Calculated properties

1. Mn6 N2 Ni1 Pd1 (space group P4/mmm, tetragonal): DFT-r2SCAN N 2p orbital occupancy per atom 4.4, occupied N 2p band centre relative to EF -6.36 eV
2. Na4 Tb1 Te8 Y3 (space group R3̄m, rhombohedral): r²SCAN+rVV10 energy separation between the two highest valence bands 0.00 eV
3. Au3 Zr2 (space group I4/mmm, tetragonal): DFT-r2SCAN average Bader charge of Zr 1.70 e, average Bader charge of Au -1.13 e
4. Np1 O6 Sr2 U1 (space group P2₁/c, monoclinic): r²SCAN+U average Bader charge of Sr 1.60 e, average Bader charge of U 2.53 e, average Bader charge of Np 2.47 e, average Bader charge of O -1.37 e
5. Ba2 Ga3 Rh1 (space group P6₃/mmc, hexagonal): DFT-r2SCAN electric field gradient (EFG) Vzz at barium nuclei 4.45 ×10²¹ V/m², EFG asymmetry parameter η at the Ba site 0.00, unsigned quadrupole coupling constant (QCC) of Ba 25.4 MHz, highest nuclear quadrupole resonance frequency of barium 12.7 MHz, electric field gradient (EFG) Vzz at rhodium nuclei -5.94 ×10²¹ V/m², EFG asymmetry parameter η at the Rh site 0.00
6. Bi2 Pu1 Se6 Tl3 (space group C2/m, monoclinic): r²SCAN+rVV10 me* (7° from [101̄]) 0.24 m₀, effective electron mass in the b direction 1.1 m₀, me* (12° from [101]) 1.6 m₀
7. Ga4 La3 Pd7 (space group C2/m, monoclinic): DFT-r2SCAN hyperbolic bandwidth 0.00 eV, mean imaginary part of the interband dielectric function from 800 to 2500 nm 38
8. Ga5 Ir1 Mg1 (space group P4/mmm, tetragonal): DFT-r2SCAN Fermi-level density of states g(EF) in the presence of SOC 0.25 per eV per atom
9. Al4 Eu1 S7 (space group Pmn2₁, orthorhombic): DFT-r2SCAN Eu 5d orbital occupancy per atom 1.0, Eu 4f orbital occupancy per atom 7.0, occupied Eu 4f band centre relative to the VBM -0.04 eV, Al 3p orbital occupancy per atom 1.6, S 3p orbital occupancy per atom 4.8, occupied S 3p band centre relative to the VBM -4.17 eV
10. Ca4MnN4 (space group P-1): DFT-r2SCAN average manganese spin moment with its induced spin polarisation included 3 μB
11. La4Rh3Pd (space group Pmm2): DFT-r2SCAN stiffness coefficient c11 117 GPa, stiffness coefficient c12 72.4 GPa, stiffness coefficient c13 58.2 GPa, stiffness coefficient c22 99.2 GPa, stiffness coefficient c23 73.2 GPa, stiffness coefficient c33 92.7 GPa
12. Ga3 Hf5 S1 (space group P6₃/mcm, hexagonal): DFT-r2SCAN S 3p orbital occupancy per atom 4.4, occupied S 3p band centre relative to EF -5.98 eV